DFT results

formula & space group & system & functional & remark & result \\
\hline
wurtzite Al0.75Sc0.25N with Si on 8.33% of the cation sites and C on 8.33% of the anion sites & - & 0 GPa, Al32Sc12Si4C4N44 quasirandom supercell, single configuration, one polar domain & r²SCAN & not checked against measurements & elastic tensor component C11 334 GPa; elastic tensor component C12 149 GPa; elastic tensor component C13 125 GPa; elastic tensor component C33 246 GPa; elastic tensor component C44 110 GPa \\
amorphous SiOₓ with x = 1.5 (modelled as Si44O66) & - & reaction Si-O + HF → Si-F + H-O of one molecule with one Si-O bond, mean over 3 typical bonds & rev-vdW-DF2 on r2SCAN+rVV10 geometries & barely checked against measurements; the glass is a bond-switching model; probably about 0.2 eV too low, to judge by coupled cluster on molecules & reaction barrier measured from the free molecule and the empty glass 1.06 eV; energy barrier relative to the most stable pre-reaction complex at the bond 1.49 eV \\
hydroxylated anatase TiO2(001), with 4.7 terminal OH per nm² & - & surface O atom (bonded to 2 Ti, and to Ti of the adsorbate; 1.2 Å below the adsorbate-free surface's top heavy atom) beside the adsorbed product of the step O-H* + O-Ti(NMe2)3* → (O)2Ti(NMe2)2* + HNMe2 (earlier: Ti(NMe2)4 binds at O-H and loses NMe2 as HNMe2), coverage 0.78 per nm² & r2SCAN ΔSCF on r2SCAN+rVV10 geometries & its lab check passed, but had no case like this; the real surface's full reconstruction is left out; the product may have lower forms & O 1s BE (vs. E_vac of the adsorbate-free surface, one-point calibration to experiment) 534.97 eV; ΔEB(O 1s) relative to the substrate line -0.68 eV; O 1s core-level shift excluding final-state screening, relative to the same line of the substrate -0.69 eV; ΔBE_final(O 1s) vs. substrate peak 0.01 eV \\
reaction CH4* → CH3* + H* on Al-terminated θ-CuAl2(001) precovered with 4.1 CH3 per nm² & - & surface cell area 1.46 nm² & harmonic transition-state theory on optB88-vdW//rev-vdW-DF2 & the same calculation in rev-vdW-DF2 missed its lab check on clean surfaces' barriers; the surface itself rearranges & log10(k1/s⁻¹), forward step, T = 200 °C -4.8; log10(k1/s⁻¹), forward step, T = 300 °C -2.2; log10(k1/s⁻¹), forward step, T = 400 °C -0.3; log10 of the reverse rate constant in s⁻¹ at 300 °C, per site at unit coverages 1.1; log10 of the reactive uptake coefficient at 300 °C, excluding site blocking by the layer -12.4 \\
O interstitial in amorphous In-Ga-O (In:Ga = 1:2) & - & site with a peroxide configuration at q = 0, O–Ga and O–In bonds of 1.95 and 2.36 Å on one O and 1.91 and 2.17 Å on the other, respectively & r²SCAN & a learned potential made the glass; not checked against measurements, and a related check on crystals missed; a single hole may be bound too weakly; one site in one model; includes a lasting rearrangement of the glass & (0/-1) thermodynamic transition level below the conduction band edge 1.24 eV; (-1/-2) thermodynamic transition level below the conduction band edge 1.14 eV; (0/-1) thermodynamic transition level above the valence band edge 0.50 eV; (-1/-2) thermodynamic transition level above the valence band edge 0.60 eV \\
substrate-free Hf0.5Zr0.5O2 film 8 cation layers thick, cut parallel to the (-101) plane of the monoclinic P21/c crystal & - & alternating Hf and Zr planes, 2 H2O adsorbed per 35 Å² cell on each surface & r2SCAN+rVV10 & the same calculation in HSE06 missed its lab check; sensitive to the arrangement of H; the k-mesh can miss a band edge & ionisation energy I from bulk Ev (mean of top and bottom faces) 6.60 eV \\
Si & Fd-3m & ordered alloy with C on 1 of 32 Si sites, neutral Si31C cell of symmetry I-43m, in tension along [111], other stresses relaxed & r²SCAN & - & volume change at 12.8% tensile strain 9.8 % \\
gas-phase DEA reaction C2F5I + e⁻ → C2F5 + I⁻ & - & parent molecule: pentafluoroiodoethane & B2GP-PLYP-D3(BJ)//ωB97X-D3(BJ) & not checked against measurements & Eth (thermochemical, 0 K) -0.78 eV \\
ZnO (P63mc) with Nb on 2.08% of the Zn sites (8.8×10²⁰ cm⁻³) & - & periodic array of neutral dopants, at the undoped r2SCAN lattice, site symmetry m, no spin-orbit coupling & TASK on r2SCAN geometries & not checked against measurements; another form is close in energy, and other methods may prefer it; dopant states pin the Fermi level, so the carrier count is an estimate & mean energy of the minority-spin Nb d level in the conduction band (above the valence band edge) 5.11 eV; bottom of the minority-spin Nb d level in the conduction band (above the valence band edge) 4.94 eV; top of the minority-spin Nb d level in the conduction band (above the valence band edge) 5.41 eV; occupation of the minority-spin Nb d state in the CB 0.0 %; share on Nb of the minority-spin Nb d level in the conduction band 66 % \\
BeO & P63mc & slip by 1/3[-12-10] on (10-10), between atomic planes 0.78 Å apart, between its closer planes & HSE06 on r2SCAN geometries & not checked against measurements & unstable stacking-fault energy, also relaxed sideways 2312 mJ/m² \\
Si46N32C26H28 model of a-SiCN:H at 21 at% H & - & reaction Si-C + H2O → Si-OH + H-C of one molecule with one Si-C bond, at one 1.92 Å bond picked as typical, with the attacked Si bonded to 1 H, 1 N and 2 C, and the leaving C to 4 Si at angles of 97°, 111° and 119° to the bond & r2SCAN on r2SCAN+rVV10 geometries & barely checked against measurements; the glass is a bond-switching model; this glass's gap and easiest reactions may be those of defects; probably about 0.2 eV too low, to judge by coupled cluster on molecules & reaction barrier measured from the free molecule and the empty glass 1.31 eV; energy barrier relative to the most stable pre-reaction complex at the bond 1.62 eV \\
hydroxylated monoclinic HfO2(-111) surface (2.3 terminal OH/nm², 2.3 bridging OH/nm²) & - & N atom (in C8H20HfN2; bonded to 2 C and Hf) of the adsorbed product of the step O-H* + O-Hf(NEt2)3* → (O)2Hf(NEt2)2* + HNEt2 (earlier: Hf(NEt2)4 binds at O-H and loses NEt2 as HNEt2), areal coverage of 0.76 per square nanometer & HSE06 ΔSCF on r2SCAN+rVV10 geometries & its lab check passed, but had no case like this; the product may have lower forms & N 1s BE (vs. E_vac of the adsorbate-free surface, one-point calibration to experiment) 402.41 eV \\